Computed values

orthorhombic BaKPSe4 (010) surface (Pnma) by r2SCAN+rVV10 -> surface energy 0.3 J/m2
tetragonal Hg2In4Rb (100) surface (I4/mmm) by r2SCAN+rVV10 (remark: perhaps lowered by a distortion) -> surface energy 0.4 J/m2